V-W-Mo compound VWMo [P3m1, trigonal]; r2SCAN; atomic volume 14.9 Å3/atom
lithium ruthenium silicide (Li₂RuSi₃) [P6₃/mmc, hexagonal]; isotropic Eliashberg theory in PBEsol; Tc (isotropic Migdal–Eliashberg) 15.1 K
CuGaSi₂As₄ [I-4, tetragonal], (100) facet; r2SCAN; surface formation energy 0.88 J/m^2
ordered HfSe₁.₅S₁.₅ [Pm, monoclinic]; HSE06+D3; E_form -1.27 eV atom⁻¹
ScHf [P4/nmm]; r²SCAN+D4; spin polarization P of the electric current (P < 0 for minority spin) 0.00 %; r.m.s. velocity on the Fermi surface 2.67 10⁵ m/s; plasma frequency ωp along a 3.25 eV; Drude plasma frequency for E ∥ b 3.25 eV; ωp,c 1.84 eV; min. plasma freq. over all directions 1.84 eV
Zr₃O₃N₂ [Cmcm, orthorhombic]; HSE06, with r²SCAN's spin-orbit correction; calculated photodiode Eg 4.08 eV
potassium beryllium aluminum arsenide (KBeAlAs₂) [I-4m2, tetragonal], (105) facet; r²SCAN+rVV10 (remark: may be polar); surface formation energy 0.58 J/m^2
InTe [P63/mmc], (10-13) surface; r²SCAN+rVV10; WF 4.32 eV
TaW₂GeSi₅ [C2, monoclinic]; Meep, on r²SCAN; wire-grid polarizer transmittance at 365 nm 58 %
PON [R-3]; a learned potential, Reuss's bound at 300 K, on a structure that the potential relaxed and DFT didn't; Reuss bulk modulus at 300 K from a machine-learning interatomic potential 21.4 GPa [lab value: PON (cristobalite-type, I-42d): bulk modulus 83 GPa (298 K, nonhydrostatic compression, Birch-Murnaghan fit spanning a subtle transition at 12-20 GPa, synchrotron X-ray diffraction)]
silver cadmium aluminum sulfide (AgCd₂AlS₄) [I-42m, tetragonal]; r2SCAN; net magnetization 0.00 μ_B/atom
ZnMoN2 [P63mc], (10-10) surface; r²SCAN+rVV10; surface formation energy 2.92 J/m^2
HfSnO4 [Cmmm]; DD-RSH-CAM with spin-orbit coupling; calculated Eg^dir − Eg (DD-RSH-CAM) 0.00 eV
lithium tin antimonide (LiSnSb) [P4/nmm, tetragonal]; r2SCAN (remark: only rough, in a semimetal); median-to-maximum ratio of the plasma frequencies along the three principal axes 1
LiIn₄P₃TeS [Imm2, orthorhombic]; r²SCAN+rVV10; E_form -0.57 eV atom⁻¹
Fe2NiH [I4mm]; r2SCAN; largest atomic magnetic moment 2.78 μ_B; net magnetization 1.95 T; abs(P(EF)) 47 %; FM stabilisation energy against the most favourable competing order 53 meV per magnetic atom
La-Ag-Bi compound La₃Ag₃Bi₄ [I-43d, cubic], temperature: 900, bands: hse06, carriers: holes, doping: 19; phonons at Γ and the response to a field (r²SCAN); low-frequency dielectric constant used as input to AMSET 33.1; ħω_po 12 meV
zinc beryllium sulfide (Zn₃Be₂S₅) [C2, monoclinic]; HSE06; atomic volume 17.5 Å3/atom
K₂Na₂Ca₂Hg₂BiSbAs₂ [Pmn2₁, orthorhombic]; HSE06 with spin-orbit coupling; direct–fundamental bandgap difference ΔEg in HSE06 with SOC 0.00 eV
HgCdAs2P2 [C222]; HSE06; calculated minimum direct band gap 1.47 eV
BeGeN2 [I-42d], temperature: 300; HSE06; largest principal value of the lattice thermal conductivity tensor at 300 K (HSE06, phonon BTE) 91.68 W/m·K; average isotopically pure lattice thermal conductivity at 300 K (BTE, HSE06) 99.79 W/m·K; proportion of heat-carrying phonon scattering due to 4-phonon interactions at 300 K (Peierls-Boltzmann equation, HSE06 hybrid functional) 1.2 %; phonon mean free path at which the normalized cumulative κL reaches 0.5 (BTE with HSE06, T = 300 K) 263.4 nm; κL along a at 300 K (HSE06, BTE) 77.31 W/m·K; bb component of the lattice thermal conductivity tensor at 300 K (BTE with HSE06 force constants) 77.31 W/m·K
scandium tin selenide (Sc₂SnSe₄) [R-3m, rhombohedral], gap: HSE06; Meep, on r²SCAN+rVV10 with the gap of HSE06; two-pitch best-focus delta of the mask 11.0 nm; image contrast of the mask's dense lines 93.6 %
niobium gallium germanide (Nb₆GaGe) [Pm-3, cubic]; r²SCAN with the coupling to phonons; r2SCAN Sommerfeld coefficient 94.30 mJ/(mol K²)
indium bismuth telluride (In₂BiTe) [P4/mmm, tetragonal]; r2SCAN; net magnetization 0.00 μ_B/atom
NaMg2AlSe4 [Pmn21]; r2SCAN; electronic contribution to the dielectric constant from r2SCAN 4.18
HfBeSi [P63/mmc], spin-orbit: if heavy; the Boltzmann equation for a metal (on r²SCAN's electron-phonon coupling, with PBEsol's spin-orbit correction); ρph(300 K) from r2SCAN with any SOC correction 22.17 μΩ·cm; ρph(300 K) along the best-conducting direction (r2SCAN, SOC-corrected where applicable) 19.53 μΩ·cm; ρ_max/ρ_min over directions (r2SCAN, SOC-corrected where applicable) 1.22; electron λ_mfp (300 K, r2SCAN, any SOC correction applied) 33.2 nm; electron transport relaxation time τtr at 300 K (Drude model, r2SCAN, incl. any SOC correction) 54.3 fs; ρ(300 K) for 8 nm × 8 nm wire (r2SCAN, SOC-corrected where applicable) 81.6 μΩ·cm
In₄C₆Te₅ [P3m1, trigonal]; HSE06; calculated minimum direct band gap 0.10 eV
cristobalite-like BPO₄; HSE06; calculated minimum direct band gap 9.77 eV
TiSn2O4 [P42/mbc]; r2SCAN; E_form -2.20 eV atom⁻¹
LiGeTe₂ [P-1, triclinic], temperature: 600, bands: hse06, doping: 21; Boltzmann transport at a constant relaxation time (r²SCAN's bands fitted to HSE06's, with spin-orbit coupling); n-type Seebeck coefficient S (CRTA, n = 10²¹ cm⁻³, T = 600 K) -28 μV K⁻¹; electron transport effective mass at 600 K and a carrier density of 10²¹ cm⁻³ 0.92 m0; n-type Fermi surface complexity factor Nv*K* (10²¹ cm⁻³, 600 K) 0.4; (S²σ)_max for electron doping (CRTA, τ = 10 fs, T = 600 K) 14.8 μW/(cm K²); n-type PF_max (best axis, 600 K, τ = 10 fs) 18.8 μW/(cm K²); peak σS² along the most favorable axis relative to σS² along the least favorable axis at equal n-type doping (600 K) 1.9
TlCu3S2 [Pbcn]; HSE06; calculated minimum direct band gap 0.90 eV
LiRu7N [Cmc21]; r2SCAN; net magnetization 0.00 μ_B/atom